## wurtzite GaN (P6_3mc), K substitutional on Ga, net magnetization 2 μB (q = 0), 1 μB (q = -1)
HSE results
remark: the spin is unsure
acceptor ionization energy (0/-): 1.17 eV
(0/-) thermodynamic transition level below the conduction band edge: 2.05 eV

## baddeleyite-type HfO2, C substitutional on O, most stable geometry for each charge state
DD-r2SCAN results
remark: not checked against measurements
(3+/+) thermodynamic transition level above the valence band edge: 3.27 eV
d(ET − EV)/dp, +3/+1 level: 15 meV/GPa
d[EC − ε(+3/+1)]/dP: -8 meV/GPa